Calculated properties

Crystal; Space group; Functional; Absorption of a small sphere in water (400 to 700 nm) [μm²/μm³]; Absorption of a small sphere in water (700 to 1350 nm) [μm²/μm³]
ScZrRhPd; F-43m, #216; DFT (r2SCAN); 23; 6.2